DFT results

crystal; space group; case; functional; remark; result
intermetallic PtCu6; #166; at 5 gigapascals; WC; -; volume 11.8 Å³ per atom
intermetallic NiInSn2; #187; -; r²SCAN+rVV10; doubtful: it includes the strain energy of another functional's geometry; formation energy -0.05 eV per atom
L11 PdPt; -; -; PBEsol; -; "density of states within about 0.2 eV of the Fermi level 1.837 states/eV per atom; mean Fermi velocity 3.490 10⁵ m/s"
platinum palladium iridium silicide Pt2PdIrSi4; #6; -; PBE; -; density of states within about 0.2 eV of the Fermi level 0.239 states/eV per atom
molybdenum nickel boride Mo3NiB3; #63; -; PBE; -; formation energy -0.50 eV per atom
potassium sodium silver oxide KNa2AgO2; #107; -; PBEsol+D4; -; mean electron effective mass 0.72 electron masses
IScTe; -; atomically thin sheet; PW91; doubtful; ionization potential 5.94 eV
RuNiZnSn; P4mm; -; PBE; -; formation energy -0.06 eV per atom
zirconium titanium oxide Zr3TiO8; #38; -1.5% uniaxial deformation along [100]; SevenNet-l3i5 (machine-learned potential); -; volume 11.4 Å³ per atom
Bi2Ge2Te5; #160; -; LDA; -; calculated band gap 0.19 eV
palladium platinum sulfide PdPtS2; #160; -; rev-vdW-DF2; -; "density 8.616 g/cm³; mean distance to the nearest neighbour 2.329 Å; lattice constant a 3.603 Å; lattice constant c 18.80 Å; mean distance from the S site to its 3 nearest neighbours 2.329 Å"
potassium gallium fluoride KGaF4; #119; -; revPBE; -; formation energy -2.55 eV per atom